DFT results

Formula & Symmetry & Method & net magnetic moment μ [μB/atom] \\
\hline
Ba2AgFeS4 & P2_1/m, no. 11 & r2SCAN+rVV10 & 0.0 \\
YBi2O4Cl & P4/mmm & hybrid DFT (HSE06) & 0.0 \\
Cs3Rb3Au2(N3)4 & P2/m, no. 10 & r2SCAN+rVV10 & 0.0 \\
PdSnF6 & R-3, no. 148 & hybrid DFT (HSE06) & 0.0 \\
LaZrO2N & P2_12_12_1, no. 19 & HSE06+D3 & 0.0 \\
VW3C4 & R3m, no. 160 & DFT (r2SCAN) & 0.1 \\
Ca2(BF4)3Cl & C222_1, no. 20 & DFT (r2SCAN) & 0.0 \\
RbInW2O8 & P-3m1, no. 164 & hybrid DFT (HSE06) & 0.0 \\
La2ZnTiO6 & P21/c & DFT (r2SCAN) & 0.0 \\
BaHgCrF4 & P4/nmm, no. 129 & r2SCAN+U & 0.0 \\
Li2SrNb2O7 & I4/mmm, no. 139 & DFT (r2SCAN) & 0.0 \\
YHSe & P6_3/mmc, no. 194 & DFT (PBE) & 0.0 \\